DFT results

Formula & Space group & Theory & Hill-averaged shear modulus GH [GPa] & E_VRH [GPa] & C11 [GPa] & C12 [GPa] & C13 [GPa] & C33 [GPa] \\
\hline
rhombohedral Sn2Ge3SeTe4 & #160 & MACE-MPA-0 (machine-learned potential) & 12.56 & 32.71 & 63.81 & 19.82 & 20.11 & 25.95 \\
wurtzite cadmium oxide & #186 & r²SCAN & 15.36 & 43.85 & 142.2 & 111.0 & 93.98 & 92.50 \\